r2SCAN+rVV10 with HSE06 band edges run on TiGe₂ (111) [Fddd]/NaN₃ (11-20) [R-3m] contact, coincidence cell 2 (remark: this method failed a lab check: a barrier's change between two metals on one substrate) finished: n-SBH = 3.24 eV, p-SBH = 2.00 eV
r2SCAN+rVV10 with HSE06 band edges run on IrO₂ (110) [P4₂/mnm]/Lu₂Si₂O₇ (110) [C2/m] contact (remark: this method failed a lab check: a barrier's change between two metals on one substrate) finished: n-SBH = 4.45 eV, p-SBH = 2.28 eV
r2SCAN with HSE06 band edges run on ZrSi/BAs (110) (remark: this method failed a lab check: a barrier's change between two contacts on one III–V crystal; this method failed a lab check: a barrier's change between two nitrides or other such compounds on Si or Ge) finished: n-SBH = 1.50 eV, p-SBH = 0.260 eV
r2SCAN+rVV10 with HSE06 band edges run on W (110) [Im-3m]/RbO (011) [Immm] contact (remark: this method failed a lab check: a barrier's change between two metals on one substrate) finished: n-SBH = 2.66 eV, p-SBH = 0.835 eV
r2SCAN+rVV10 with HSE06 band edges run on Co₂FeGa (100) [Fm-3m]/BaMoO₄ (001) [I4₁/a] contact (remark: this method failed a lab check: a barrier's change between two metals on one substrate) finished: n-SBH = 1.12 eV, p-SBH = 4.40 eV
r2SCAN+rVV10 with HSE06 band edges run on orthorhombic perovskite-type NaTaO₃ (120) with a Rh (111) overlayer finished: n-SBH = 0.803 eV
r2SCAN+rVV10 with HSE06 band edges run on Ru₂Si (100) [Pnma]/GaAs (110) [F-43m] contact (remark: this method failed a lab check: a barrier's change between two metals on one substrate) finished: n-SBH = 0.769 eV, p-SBH = 0.537 eV
r2SCAN+rVV10 with HSE06 band edges run on monolayer SnS in contact with VTe₂ (remark: this method failed a lab check: a barrier's change between two contacts, against spectra) finished: n-SBH = 1.62 eV, p-SBH = 0.517 eV
r2SCAN+rVV10 with HSE06 band edges run on PtCoO₂ (0001) [R-3m]/CaS (100) [Fm-3m] contact (remark: this method failed a lab check: a barrier's change between two metals on one substrate) finished: n-SBH = 0.787 eV, p-SBH = 2.61 eV
r2SCAN+rVV10 with HSE06 band edges run on Sr-terminated orthorhombic perovskite-type SrHfO₃ (101) with a Mo (110) overlayer finished: n-SBH = 1.85 eV
r2SCAN+rVV10 with HSE06 band edges run on ZrMo₂ (100) [Fd-3m]/Cu₃VS₄ (100) [P-43m] contact (remark: this method failed a lab check: a barrier's change between two metals on one substrate) finished: n-SBH = 0.651 eV, p-SBH = 1.35 eV
r2SCAN+rVV10 with HSE06 band edges run on AuSn₄ (001) [Ccce]/In₄Sn₃O₁₂ (001) [P-1] contact (remark: this method failed a lab check: a barrier's change between two metals on one substrate) finished: n-SBH = -0.390 eV, p-SBH = 3.17 eV